Calculated properties

Q: What does DFT-HSE06 give for Pd3NiNb4Hf4 (I4mm, no. 107) (remark: doubtful: it includes the strain energy of another functional's geometry)?
A: The energy of mixing from HfNbPd and HfNbNi in the P4/nmm structure is 8.424 meV/atom.

Q: What does SevenNet-0 (machine-learned potential) give for PdNiNb2Hf2 (P4mm, no. 99)?
A: The energy of mixing from HfNbPd and HfNbNi in the P4/nmm structure is 28.68 meV/atom.